Computed values

CH$_{3}$CHCHC(CH$_{3}$)O(ads) → CH$_{3}$CCHC(CH$_{3}$)O(ads) + H(ads) on Al-terminated RuAl(100); RPBE//rev-vdW-DF2 (remark: not checked against measurements); reaction energy at infinite separation of the adsorbed species: 0.91 eV
Cl transfer from adsorbed SiCl$_{4}$ to the Ni/Si-terminated NiSi(010) surface (unit cell with b < a < c) to give SiCl$_{3}$* and Cl*; RPBE//rev-vdW-DF2 (remark: not checked against measurements); reaction energy at infinite separation of the adsorbed species: -0.81 eV
native cobalt oxide, modelled as wurtzite CoO(0001) with 5.7 bridging OH/nm², reaction RuCp2 → Ru(C5H5)* + C5H5* (RuCp2 = bis(cyclopentadienyl)ruthenium), lateral cell area: 1.40 nm²; rev-vdW-DF2//r2SCAN+rVV10 (remark: not checked against measurements; this method nearly closes the oxide's gap); final-state energy with products adsorbed, relative to reactants at infinite separation: 0.66 eV
the reaction Mo(C2H5)F2* → MoF2* + C2H5* on Mo(110); rev-vdW-DF2 (remark: this method puts whole depositions too far uphill); reaction energy at infinite separation of the adsorbed species: -0.72 eV
SiHBr(ads) → SiH(ads) + Br(ads) on Si-terminated NbSi$_{2}$(10-12); r2SCAN+rVV10//rev-vdW-DF2 (remark: not checked against measurements); reaction energy at infinite separation of the adsorbed species: -0.71 eV
*CH$_{3}$C(CH)CH$_{3}$ → *CH$_{3}$C(C)CH$_{3}$ + *H over Ru(10-15); r2SCAN+rVV10//rev-vdW-DF2 (remark: not checked against measurements); reaction energy at infinite separation of the adsorbed species: -0.67 eV
AlF$_{2}$I* dissociation to AlF$_{2}$* + I* on the IrAl(110) surface exposing both Al and Ir; r2SCAN+rVV10//rev-vdW-DF2 (remark: this method puts whole depositions too far uphill; a pose with a barely broken bond is lower); reaction energy at infinite separation of the adsorbed species: -0.44 eV
amorphous HfO2 with 6.7 OH per nm², reaction Hf(NMe2)4 → HfC8H24N4(H)* (in which the surface's O-H bond parts, with what it took from the surface in brackets; Hf(NMe2)4 = tetrakis(dimethylamido)hafnium) at a full inhibitor layer of bis(dimethylamino)dimethylsilane (bound by SiMe2(NMe2)2 + H* → SiC4H12N* + C2H7N; 1.7 per nm²), 1.19 nm² cell; ωB97M-V//r2SCAN+rVV10 (remark: not checked against measurements; a product has no bond to the surface, and might desorb; one patch of a glass that a learned potential made); final-state energy with products adsorbed, relative to reactants at infinite separation: -0.47 eV
amorphous Si3N4 with 4.3 NH2 and 4.3 NH per nm², reaction N-H* + SiH3(NSi2H6) → N-SiH2(NSi2H6)* + H2, 1.16 nm² cell; rev-vdW-DF2//r2SCAN+rVV10 (remark: not checked against measurements; its edge-sharing tetrahedra may be unusually reactive; one patch of a glass that a learned potential made; the slab has a lower form); final-state energy with products adsorbed, relative to reactants at infinite separation: -0.99 eV; reaction energy from the separated reactants to the separated products: -0.90 eV; byproduct desorption energy, E$_{des}$: 0.09 eV
mono-H-terminated Si(100)-(2×1) (one H bonded to each dimer atom), etch step (*Si)SiF3 → *SiF + SiF2(g) (SiF2 leaving; once the site has reacted with 2 HF), lateral cell area of 1.18 nm²; RPBE//r2SCAN+rVV10 (remark: r2SCAN+rVV10 missed its lab check on desorption); reaction energy with the separated products as the final state: 1.22 eV; reaction energy of the product desorption step: -0.19 eV
the reaction CH3C(C)CH2* → CH3C(C)CH* + H* on W(110); RPBE//rev-vdW-DF2 (remark: not checked against measurements); reaction energy at infinite separation of the adsorbed species: -0.58 eV
C$_{2}$H$_{5}$* + O* → CH$_{3}$CH* + OH* step on the (111) surface of Ir; r2SCAN+rVV10//rev-vdW-DF2 (remark: not checked against measurements); reaction energy at infinite separation of the adsorbed species: 0.05 eV